Calculated properties

## MnO₂ (P3̄1m)
r2SCAN+U results
modulus of rigidity: 152.6 GPa
E-modulus: 377 GPa

## SrHgSn (P6₃/mmc)
r2SCAN+rVV10 results
modulus of rigidity: 26 GPa
E-modulus: 65 GPa

## NiMnO2(OH)2 (P21)
r2SCAN+U results
modulus of rigidity: 103 GPa
E-modulus: 256 GPa

## CuAuIn2Se4 (P-42m)
r2SCAN+rVV10 results
modulus of rigidity: 12 GPa
E-modulus: 33 GPa

## ZrOsSi (P-62m), no spin
DFT (r2SCAN) results
modulus of rigidity: 119 GPa
E-modulus: 304 GPa

## beta-Cr₂N
DFT (PBE) results
modulus of rigidity: 127.9 GPa
E-modulus: 317 GPa
lab value: Young's modulus 313.8 GPa (hexagonal)

## Ca2BeCrN4 (I-4)
r2SCAN+rVV10 results
modulus of rigidity: 44 GPa
E-modulus: 118 GPa

## CeMgF₆ (R3̄)
r2SCAN+U results
modulus of rigidity: 17.4 GPa
E-modulus: 31 GPa

## GdFe2Si2 (I4/mmm)
r2SCAN+rVV10 results
modulus of rigidity: 76.1 GPa
E-modulus: 191 GPa

## Ar₂NaSbF₆ (Fm3̄m)
DFT (r2SCAN) results
modulus of rigidity: 5.5 GPa
E-modulus: 15 GPa

## LiPdTe (P4/nmm)
r2SCAN+rVV10 results
modulus of rigidity: 15.8 GPa
E-modulus: 42.9 GPa

## KCrVO₆ (P2₁)
r2SCAN+rVV10 results
modulus of rigidity: 19.8 GPa
E-modulus: 50.7 GPa

## LiLa₂AuO₆ (R3̄)
DFT (r2SCAN) results
modulus of rigidity: 62 GPa
E-modulus: 158 GPa

## CeGdNi₄ (F4̄3m)
DFT (r2SCAN) results
modulus of rigidity: 45.2 GPa
E-modulus: 119 GPa

## EuI2 (P21/c)
r2SCAN+rVV10 results
modulus of rigidity: 11 GPa
E-modulus: 27 GPa

## Ti₂TcZn (Fm3̄m)
DFT (r2SCAN) results
modulus of rigidity: 57 GPa
E-modulus: 154 GPa

## Li₃AlN₂ (I4̄2d)
DFT (r2SCAN) results
modulus of rigidity: 103 GPa
E-modulus: 237 GPa

## YRhSi (Pnma)
DFT (r2SCAN) results
modulus of rigidity: 66 GPa
E-modulus: 170 GPa

## LuPd2Ga (Fm-3m)
DFT (PBE) results
modulus of rigidity: 16 GPa
E-modulus: 46 GPa

## CaZnGe (P6₃/mmc)
DFT (r2SCAN) results
modulus of rigidity: 46 GPa
E-modulus: 109 GPa

## Ti₆BiSb (R3̄)
DFT (PBE) results
modulus of rigidity: 31 GPa
E-modulus: 84 GPa

## HgTlSi₅As₃ (P3m1)
r2SCAN+rVV10 results
modulus of rigidity: 18 GPa
E-modulus: 45 GPa

## Ti₅MoSi₄ (P4/m)
DFT (r2SCAN) results
modulus of rigidity: 114.3 GPa
E-modulus: 279 GPa

## In2Po2Te (Cc)
r2SCAN+rVV10 results
modulus of rigidity: 11.9 GPa
E-modulus: 30.7 GPa

## EuAl₃ (Pm3̄m)
DFT (r2SCAN) results
modulus of rigidity: 61.9 GPa
E-modulus: 141 GPa

## Y2MgSi2 (P4/mbm)
DFT (r2SCAN) results
modulus of rigidity: 64 GPa
E-modulus: 152 GPa

## LaNi₄Si (Cmmm)
DFT (r2SCAN) results
modulus of rigidity: 58 GPa
E-modulus: 154 GPa

## SmRh₃B₂ (P6/mmm)
DFT (PBE) results
modulus of rigidity: 102.5 GPa
E-modulus: 264 GPa

## KNa₃WO₅ (C2/m)
r2SCAN+rVV10 results
modulus of rigidity: 26 GPa
E-modulus: 68 GPa

## CoFeO2(OH)2 (P21/c)
DFT (r2SCAN) results
modulus of rigidity: 115 GPa
E-modulus: 288 GPa

## ScSiB (P6₃/mmc), no spin
DFT (r2SCAN) results
modulus of rigidity: 115 GPa
E-modulus: 273 GPa

## Gd₃Ta₂N₆ (I4/mmm)
DFT (r2SCAN) results
modulus of rigidity: 92 GPa
E-modulus: 237 GPa